| Formula | Space group | Method | Remark | Mixing energy relative to Pt and Cu in the Fm-3m structure [meV atom⁻¹] |
|---|---|---|---|---|
| CuPt | P4/mmm | WC | doubtful: it includes the strain energy of another functional's geometry | -101.7 |